Calculations on Ga4AsP3 [P-43m] with PBEsol+D3 yield an energy relative to the composition-weighted average of GaP and GaAs in their F-43m forms of 5.125 meV/atom. Calculations on Ga4As3P [P-43m] with PBE yield an energy relative to the composition-weighted average of GaP and GaAs in their F-43m forms of 6.755 meV/atom. With PBE, we obtain for CuAu-ordered Ga2AsP an energy relative to the composition-weighted average of GaP and GaAs in their F-43m forms of 8.122 meV/atom.